the aqueous-phase reaction of HF₂⁻ and NH₄⁺ with the silicon cluster model Si(OH)₃-SiH₃ that breaks the Si–Si bond (associative mechanism, 3 additional explicit waters, preformed etchant complex at 1 mol/L) was studied in ωB97M-V/SMD//B3LYP-D4 (remark: this method missed its lab check), where its ΔG‡ at 25 °C (maximum rise in G from the reactants or any prior minimum) equals 73.9 kJ/mol and its base-10 logarithm of the per-bond Eyring rate in s⁻¹ at 25 °C and a pre-associated etchant concentration of 1 mol L⁻¹ equals -0.1.
Within PBE0-D3(BJ)/SMD//B3LYP-D4, the reaction Si(GeH₃)(OH)₂-GeH₃ + HF + HCl (aq, Si-Ge cleavage, SiGe cluster model) (associative mechanism, 3 additional explicit waters, preformed etchant complex at 1 mol/L) (remark: this method missed its lab check; ωB97M-V's barriers for Ge and SiGe are far above those from measured etch rates) is found to have a ΔG‡ at 25 °C (maximum rise in G from the reactants or any prior minimum) of 75.0 kJ/mol and a base-10 logarithm of the per-bond Eyring rate in s⁻¹ at 25 °C and a pre-associated etchant concentration of 1 mol L⁻¹ of -0.3.
the aqueous cleavage of the B-N bond of B(OH)2-NHB(NH2)2 (a cluster model of boron nitride) by HF with H3O⁺ (3 more waters included explicitly, 1 mol dm⁻³ etchant with its components already associated, proceeds associatively, not by the lowest path found) was studied in PBE0-D3(BJ)/SMD//B3LYP-D4 (remark: this method missed its lab check), where its ΔG‡ at 25 °C (maximum rise in G from the reactants or any prior minimum) equals 55.8 kJ/mol.
Si-O cleavage by aqueous HO₂⁻ (O-O bond preserved) in a Si(OH)₂F-OSi(OH)₃ cluster representing SiO₂ (3 added explicit waters, c(etchant) = 1 mol/L, along the associative path) was studied in ωB97M-V/SMD//B3LYP-D4 (remark: this method missed its lab check), where its ΔG‡ at 25 °C (maximum rise in G from the reactants or any prior minimum) equals 55.0 kJ/mol, its lg(k/s⁻¹) per bond from Eyring theory at 25 °C and c(etchant) = 1 mol/L equals 3.2 and its Eyring log(k2/M⁻¹ s⁻¹) per bond at 25 °C and infinite dilution equals 8.7.
the wet-etch step in which aqueous HF₂⁻ breaks the Si-Ge bond of the SiGe cluster model Si(GeH₃)F₂-GeH₃ (3 additional explicit waters, etchant concentration 1 mol/L, associative mechanism, alternative to the lowest-energy path located) was studied in LC-ωPBE-D3(BJ)/SMD//B3LYP-D4 (remark: this method missed its lab check; ωB97M-V's barriers for Ge and SiGe are far above those from measured etch rates), where its ΔG‡ at 25 °C (maximum rise in G from the reactants or any prior minimum) equals 62.6 kJ/mol.
the aqueous cleavage of the B-O bond of B(OH)2-OSi(OH)3 (a cluster model of borosilicate glass) by HF with H3PO4 (associative mechanism, 3 additional explicit waters, preformed etchant complex at 1 mol/L) was studied in ωB97M-V/C-PCM//B3LYP-D4 (remark: this method missed its lab check), where its ΔG‡ at 25 °C (maximum rise in G from the reactants or any prior minimum) equals 56.9 kJ/mol and its base-10 logarithm of the per-bond Eyring rate in s⁻¹ at 25 °C and a pre-associated etchant concentration of 1 mol L⁻¹ equals 2.8.
Within ωB97M-V/SMD//B3LYP-D4, the aqueous cleavage of the Si-N bond of Si(SiH3)(NH2)2-NHSiH3 (a cluster model of silicon-rich nitride) by OH⁻ (3 added explicit waters, c(etchant) = 1 mol/L, along the associative path) (remark: this method missed its lab check; ωB97M-V's Si-N barriers are far below those from measured etch rates) is found to have a ΔG‡ at 25 °C (maximum rise in G from the reactants or any prior minimum) of 50.5 kJ/mol, a lg(k/s⁻¹) per bond from Eyring theory at 25 °C and c(etchant) = 1 mol/L of 3.9 and an Eyring log(k2/M⁻¹ s⁻¹) per bond at 25 °C and infinite dilution of 3.9.
Within r2SCAN-D4/SMD//B3LYP-D4, neutral In–P bond hydrolysis in In(OH)₂(H₂O)–PH₂ (InP cluster model) in water (pure-water hydrolysis, 4 explicit water molecules added) (remark: this method missed its lab check; rough, as its top isn't a saddle; the metal has fewer neighbors than in many solids, so may react far more easily than its film; the metal may hold too few waters; ωB97M-V's barriers on metals are below measured ones) is found to have a ΔG‡ at 25 °C (maximum rise in G from the reactants or any prior minimum) of 119.1 kJ/mol and a base-10 logarithm of the per-bond Eyring rate (s⁻¹) in neat water at 25 °C of -8.1.
Within PBE0-D3(BJ)/SMD//B3LYP-D4, the aqueous oxidation of the Ge-H bond of Ge(OH)3-H by peracetic acid (3 further explicit waters, etchant at 1 mol/L, multistep oxidation) (remark: this method missed its lab check; B3LYP-D4 and ωB97M-V disagree, so the saddle may be misplaced; ωB97M-V's barriers for Ge and SiGe are far above those from measured etch rates) is found to have a ΔG‡ at 25 °C (maximum rise in G from the reactants or any prior minimum) of 109.1 kJ/mol and a lg(k/s⁻¹) per bond from Eyring theory at 25 °C and c(etchant) = 1 mol/L of -6.3.
the breaking of the silicon–silicon bond in Si(GeH₃)(SiH₃)(OH)-SiH₃ (a molecular model of SiGe) by the F⁻ ion in water (3 additional explicit waters, etchant concentration 1 mol/L, associative mechanism, alternative to the lowest-energy path located) was studied in LC-ωPBE-D3(BJ)/SMD//B3LYP-D4 (remark: this method missed its lab check), where its ΔG‡ at 25 °C (maximum rise in G from the reactants or any prior minimum) equals 95.3 kJ/mol.
the reaction of Si(OH)₃-OPO(OH)₂ (phosphosilicate glass model cluster) with H₃PO₄ in water to break the Si–O bond (3 added explicit waters, c(etchant) = 1 mol/L, along the associative path) was studied in r2SCAN-D4/SMD//B3LYP-D4 (remark: this method missed its lab check), where its ΔG‡ at 25 °C (maximum rise in G from the reactants or any prior minimum) equals 33.1 kJ/mol and its lg(k/s⁻¹) per bond from Eyring theory at 25 °C and c(etchant) = 1 mol/L equals 7.0.
Within LC-ωPBE-D3(BJ)/SMD//B3LYP-D4, aqueous-phase oxidation by peroxyacetic acid of the Si-Si bond in silicon modeled as a Si(SiH₃)(OH)₂-SiH₃ cluster (3 additional explicit water molecules, 1 M etchant, stepwise oxidation) (remark: this method missed its lab check) is found to have a ΔG‡ at 25 °C (maximum rise in G from the reactants or any prior minimum) of 94.9 kJ/mol and a lg(k/s⁻¹) per bond from Eyring theory at 25 °C and c(etchant) = 1 mol/L of -3.8.
Within ωB97M-V/C-PCM//B3LYP-D4, the aqueous cleavage of the Si-N bond of SiH3-NHSiH3 (a cluster model of hydrogen-rich nitride or polysilazane) by HF2⁻ (3 further explicit waters, etchant at 1 mol/L, an alternative to the lowest path found, associative path) (remark: this method missed its lab check; rough, as a constrained structure stands in for a saddle; ωB97M-V's Si-N barriers are far below those from measured etch rates) is found to have a ΔG‡ at 25 °C (maximum rise in G from the reactants or any prior minimum) of 57.8 kJ/mol.
Within LC-ωPBE-D3(BJ)/SMD//B3LYP-D4, the aqueous cleavage of the Si-N bond of Si(NH2)3-NH2 (a cluster model of silicon nitride) by HF2⁻ (3 further explicit waters, etchant at 1 mol/L, associative path) (remark: this method missed its lab check; ωB97M-V's Si-N barriers are far below those from measured etch rates) is found to have a ΔG‡ at 25 °C (maximum rise in G from the reactants or any prior minimum) of 33.1 kJ/mol and a lg(k/s⁻¹) per bond from Eyring theory at 25 °C and c(etchant) = 1 mol/L of 7.0.
Si–C bond cleavage in the low-k organosilicate cluster model Si(OSiH₃)₃–CH₃ by OH⁻ with N(CH₃)₄⁺ in aqueous solution (associative mechanism, 3 additional explicit waters, preformed etchant complex at 1 mol/L) was studied in r2SCAN-D4/SMD//B3LYP-D4 (remark: this method missed its lab check), where its ΔG‡ at 25 °C (maximum rise in G from the reactants or any prior minimum) equals 128.2 kJ/mol and its base-10 logarithm of the per-bond Eyring rate in s⁻¹ at 25 °C and a pre-associated etchant concentration of 1 mol L⁻¹ equals -9.7.
Within PBE0-D3(BJ)/SMD//B3LYP-D4, the aqueous cleavage of the Ga-O bond of Ga(OH)2(H2O)-OSi(OH)3 (a cluster model of a silicate of Ga) by water (pure-water hydrolysis, 3 explicit water molecules added) (remark: this method missed its lab check; rough, as its top isn't a saddle; the metal has fewer neighbors than in many solids, so may react far more easily than its film; the metal may hold too few waters; ωB97M-V's barriers on metals are below measured ones; forms with a further bridge, which can be much lower, were left out) is found to have a ΔG‡ at 25 °C (maximum rise in G from the reactants or any prior minimum) of 33.3 kJ/mol and a base-10 logarithm of the per-bond Eyring rate (s⁻¹) in neat water at 25 °C of 7.0.
Within DLPNO-CCSD(T)/CBS//B3LYP-D4 plus ωB97M-V/SMD solvation, acid attack by aqueous H₃O⁺ on the silicon nitride model cluster Si(OH)₃-NH₂ with hydrolysis of its Si–N bond (no further explicit waters, etchant at 1 mol/L, associative path) (remark: this method missed its lab check; with so few waters the separated reactants lie too high, so the etchant seems too reactive; ωB97M-V's Si-N barriers are far below those from measured etch rates) is found to have a ΔG‡ at 25 °C (maximum rise in G from the reactants or any prior minimum) of 73.4 kJ/mol and a lg(k/s⁻¹) per bond from Eyring theory at 25 °C and c(etchant) = 1 mol/L of -0.1.
Within LC-ωPBE-D3(BJ)/SMD//B3LYP-D4, the cleavage of the Si–N bond of the silicon nitride cluster model SiF₃-N(SiH₃)₂ by H₂SO₄ in aqueous solution (3 more waters included explicitly, 1 mol dm⁻³ etchant with its components already associated, proceeds associatively, not by the lowest path found) (remark: this method missed its lab check; rough, as a constrained structure stands in for a saddle; ωB97M-V's Si-N barriers are far below those from measured etch rates) is found to have a ΔG‡ at 25 °C (maximum rise in G from the reactants or any prior minimum) of 52.4 kJ/mol.
W–O bond cleavage in WO₂(OH)-OWO₂OH (a cluster model of WO₃) by HF in aqueous solution (3 additional explicit water molecules, 1 M etchant, alternative to the lowest pathway found, incoming group binds to the metal first) was studied in LC-ωPBE-D3(BJ)/SMD//B3LYP-D4 (remark: this method missed its lab check; the metal has fewer neighbors than in many solids, so may react far more easily than its film; the metal may hold too few waters; ωB97M-V's barriers on metals are below measured ones; forms with a further bridge, which can be much lower, were left out), where its ΔG‡ at 25 °C (maximum rise in G from the reactants or any prior minimum) equals 49.4 kJ/mol.
Within ωB97M-V/C-PCM//B3LYP-D4, the aqueous oxidation of the Si-H bond of Si-H on the dimer of a nine-atom cage cut from Si(100) and capped with H (a cluster model of silicon) by H2O2 (3 additional explicit water molecules, 1 M etchant, stepwise oxidation) (remark: this method missed its lab check) is found to have a ΔG‡ at 25 °C (maximum rise in G from the reactants or any prior minimum) of 142.9 kJ/mol and a lg(k/s⁻¹) per bond from Eyring theory at 25 °C and c(etchant) = 1 mol/L of -12.2.
the aqueous cleavage of the Sn-O bond of Sn(CH3)(OH)2-OSn(OH)2CH3 (a cluster model of a tin-oxo resist) by HF2⁻ with NH4⁺ (via initial addition of the incoming ligand to the metal, 1 M etchant as a preformed complex, 3 added explicit waters) was studied in ωB97M-V/C-PCM//B3LYP-D4 (remark: this method missed its lab check; the metal has fewer neighbors than in many solids, so may react far more easily than its film; the metal may hold too few waters; ωB97M-V's barriers on metals are below measured ones; forms with a further bridge, which can be much lower, were left out), where its ΔG‡ at 25 °C (maximum rise in G from the reactants or any prior minimum) equals 44.5 kJ/mol and its base-10 logarithm of the per-bond Eyring rate in s⁻¹ at 25 °C and a pre-associated etchant concentration of 1 mol L⁻¹ equals 5.0.
the reaction Si(OH)F₂-SiH₃ + H2O (Si-Si cleavage, aqueous, Si cluster model) (associative reaction in pure water with 3 more waters included explicitly) was studied in r2SCAN-D4/SMD//B3LYP-D4 (remark: this method missed its lab check), where its ΔG‡ at 25 °C (maximum rise in G from the reactants or any prior minimum) equals 84.3 kJ/mol and its base-10 logarithm of the per-bond Eyring rate (s⁻¹) in neat water at 25 °C equals -2.0.
the aqueous cleavage of the Si-O bond of SiF3-OSi(OSiH3)3 (a cluster model of SiO2) by HF (3 further explicit waters, etchant at 1 mol/L, associative path) was studied in r2SCAN-D4/SMD//B3LYP-D4 (remark: this method missed its lab check), where its ΔG‡ at 25 °C (maximum rise in G from the reactants or any prior minimum) equals 32.1 kJ/mol and its lg(k/s⁻¹) per bond from Eyring theory at 25 °C and c(etchant) = 1 mol/L equals 7.2.
Si-Cl cleavage by H2O(l) in SiCl₂(OH)-Cl (associative reaction in pure water with 3 more waters included explicitly) was studied in DLPNO-CCSD(T)/CBS//B3LYP-D4 plus ωB97M-V/SMD solvation (remark: this method missed its lab check), where its ΔG‡ at 25 °C (maximum rise in G from the reactants or any prior minimum) equals 39.2 kJ/mol and its base-10 logarithm of the per-bond Eyring rate (s⁻¹) in neat water at 25 °C equals 5.9.